compound  space group  system  method  mean atomic volume [Å^3/atom]
monoclinic Ba2Nb2O7  C2/m  -  HSE06  20.5
rhombohedral NaSbSe2  R-3m  biaxially strained by -0.75% in the (11-20) plane  PET-OMat-S (machine-learned potential)  26.2